Simulation summary

At the HISS level, Sr2CdB2O6 [C2/m] shows an average volume per atom of 12.2 Å³ per atom.
According to HSE06, NaBaAgSnS4 [I-4] (under 2 GPa pressure) has a calculated band gap E_g of 2.32 eV.
At the PBEsol level, FeCuN [P4/nmm] shows an enthalpy of formation of 0.11 eV atom⁻¹.
At the r2SCAN level, NbPtCu4 [F-43m] (-0.8% biaxial strain in the (110) plane) shows an average volume per atom of 12.7 Å³ per atom.